Computed values

r2SCAN+rVV10 gives D019 MoCo3 [P63/mmc] a D(E) averaged from about 0.4 eV below to about 0.4 eV above E_F of 0.699 states/eV per atom, a spin polarization around the Fermi energy of 3.10 % and a largest atomic spin magnetic moment of 0.789 μB.
HSE06 predicts that MnFe2Ni [I4/mmm] (remark: doubtful: it includes the strain energy of another functional's geometry) has a formation enthalpy of 0.27 eV atom⁻¹.
HSE06 predicts that hexagonal EuAuAs(11-20) surface [P63/mmc] (6.6 Å thick film) has a largest atomic spin magnetic moment of 6.962 μB.
MACE-MPA-0 (machine-learned potential) predicts that the neutral point defect H(i) in rhombohedral BiRu3O6 [R3] (30-site supercell, all Δμ = 0 relative to the elemental phases) (remark: doubtful: it relaxed to a cell whose proportions differ from the given one's by over 8%) has an E_form of 0.56 eV.